formula; space group; system; method; remark; result
Nb4RhTi4; I4/mmm; Va_Ti (q = 0) defect, 27-atom cell, from the pure elements; DFT (PBEsol); -; E_form 2.83 eV
Br6K2Ru; C2/m; H_i (q = 0) defect, 36-atom cell; DFT (PBEsol); -; "density of electronic states g(E) within roughly 0.4 eV on either side of the Fermi level 0.461 states/eV per atom; near-EF spin polarization -71.00 %; total magnetic moment per cell 7 Bohr magnetons; maximum local spin moment 1.248 Bohr magnetons"
Ge2Pd6Sb; P-62m; -; optB88-vdW; doubtful: it includes the strain energy of another functional's geometry; formation energy per atom -0.33 eV/atom
Re4Si2Y; P42/mnm; (001) surface plane, 8.2 Å film; hybrid DFT (HSE06); -; WF 4.57 eV
AlInMg3O6; R3m; Va_O (q = 0) defect (site 6 of 6), 33-atom cell, from the pure elements; MACE-MPA-0 (machine-learned potential); -; E_form 5.48 eV
ordered GaP0.25As0.375Sb0.375; Pm; As_Ga (q = 0) defect (site 6 of 8), 32-atom cell; hybrid DFT (HSE06); -; calculated energy gap between occupied and unoccupied states 0.000 eV
ordered Ba0.5Sr0.5SeO3; R-3; H_i (q = 0) defect, 30-atom cell; DFT (PBEsol); doubtful; calculated maximum gap around the Fermi energy 1.924 eV
CoSn8; P-62m; (10-10) surface plane, 20.8 Å film; DFT (PBEsol); -; surface formation energy 0.36 J m⁻²
ordered CaRh2In0.5Ga1.5; C222; Ba_Ca defect, 1 in 6; hybrid DFT (HSE06); -; density of electronic states g(E) within roughly 0.4 eV on either side of the Fermi level 0.333 states/eV per atom
In4Se3S; -; P substituting for S (site 2 of 2) in a sheet, 1 in 4; HSE12s; -; ionization potential 6.40 eV
PbCd5S3Se3; Cm; neutral S vacancy (next to 2 Cd and 2 Pb), 36-atom cell; DFT (r2SCAN); -; "calculated maximum gap around the Fermi energy 0.975 eV; calculated energy gap between occupied and unoccupied states 0.975 eV"
AgNi4Sn; F-43m; -; PBEsol+DMFT; -; "largest long-lived d-shell local moment in the paramagnetic state 0.180 Bohr magnetons; maximum instantaneous local moment of a d shell 1.002 Bohr magnetons; quasi-particle mass in units of the bare band mass 1.782"
AlIrRhZn; F-43m; Ni_Rh defect, 1 in 8; DFT (PBEsol); -; density of electronic states g(E) within roughly 0.4 eV on either side of the Fermi level 0.287 states/eV per atom
GaIr2Zn; Fm-3m; Si_Ga defect, 1 in 8; DFT (r2SCAN); -; substitution energy E_sub -0.71 eV
AgC4N3; Cm; Se_C defect (site 3 of 3), 1 in 16; r2SCAN+D3(BJ); -; substitution energy E_sub 2.05 eV
NaLi4NBr2; R-3m; -; hybrid DFT (HSE06); -; cell volume per atom 16.5 Å³/atom
BaCa8Sr4; C2/m; (100) surface plane, 12.6 Å film; hybrid DFT (HSE06); doubtful: it includes the strain energy of another functional's geometry; surface formation energy 0.48 J m⁻²
AgPdSc; Cmcm; Va_Ag (q = 0) defect, 36-atom cell; hybrid DFT (HSE06); -; density of electronic states g(E) within roughly 0.4 eV on either side of the Fermi level 0.395 states/eV per atom
Co2SnU2; P4/mbm; -; DFT (PBEsol); -; "density of electronic states g(E) within roughly 0.2 eV on either side of the Fermi level 1.799 states/eV per atom; near-EF spin polarization 55.17 %; maximum local spin moment 0.724 Bohr magnetons"
Hg3SeTe2; Imm2; Au_Hg defect (next to 2 Se and 2 Te), 1 in 15; hybrid DFT (HSE06); -; calculated energy gap between occupied and unoccupied states 0.000 eV
B5P2AsSb2; Imm2; (010) surface, 3.4 Å film; DFT (PBEsol); -; electron affinity χ 4.10 eV
AuMg2Sn; P4/mmm; (110) surface plane, 11.5 Å film; DFT (r2SCAN); -; surface formation energy 0.74 J m⁻²
AuGa; Pnma; (110) surface plane, 6.2 Å film; DFT (r2SCAN); -; WF 4.46 eV
N5Nb3Ti2; C2/m; (010) surface plane, 8.6 Å film; hybrid DFT (HSE06); -; WF 2.64 eV
IrRbTe2; R-3m; -; hybrid DFT (HSE06); -; "calculated maximum gap around the Fermi energy 1.569 eV; calculated energy gap between occupied and unoccupied states 1.569 eV"
BiO7SbTe2; C2; -; DFT (r2SCAN); -; hole effective mass (harmonic mean over directions) 1.661 m₀
FeTi2V3; R-3m; -; DFT (r2SCAN); -; formation energy per atom -0.08 eV/atom
ordered SiTe1.5S0.5; P1; -; rev-vdW-DF2; -; cell volume per atom 32.1 Å³/atom
TaWN; P4/nmm; -; DFT (r2SCAN); -; "lattice parameter a 3.080 Å; cell length c 7.854 Å; density ρ 16.88 g/cc; avg. NN distance rNN 2.194 Å; shortest interatomic distance 2.189 Å"
Fe11Si; Cmmm; -; hybrid DFT (HSE06); -; calculated band-gap energy 0.00 eV
Ag9Ga2Sn16; Cm; far pair; hybrid DFT (HSE06); doubtful: it includes the strain energy of another functional's geometry; energy change ΔE on forming the pair from isolated defects -0.096 eV
Ba2CuZn; P63/mmc; (10-10) surface plane, 3.9 Å film; DFT (PBEsol); -; WF 2.74 eV